| formula | space group | case | method | result |
|---|---|---|---|---|
| Al1 As3 Ga3 P1 | Pc, #7 | substitutional Be on the Al site, 1 out of 4 | MACE-MPA-0+D3(BJ) (machine-learned potential) | substitution energy 0.9 eV |
| La6IrTe2 | P31m | neutral Ir-on-Te antisite, 27-atom cell | r²SCAN+D3(BJ) | density of states within about 0.4 eV of the Fermi level 1.051 states/eV per atom |
| O3-NaTiS2 | R-3m | (11-20) surface, 10.4 Å film | HSE06 | density of states within about 0.2 eV of the Fermi level 0.173 states/eV per atom |
| Bi2 Ge2 Mg1 Pt7 | Fmmm, #69 | substitutional Al on the Ge site, 1 out of 4 | optB88-vdW | density of states within about 0.4 eV of the Fermi level 0.541 states/eV per atom |